Simulation summary

La5Se5S [C2/m] / r2SCAN+rVV10 / mean Bader basin volume V_Bader of La 22.9 Å³ / mean Bader basin volume V_Bader of Se 36.5 Å³ / mean Bader basin volume V_Bader of S 29.4 Å³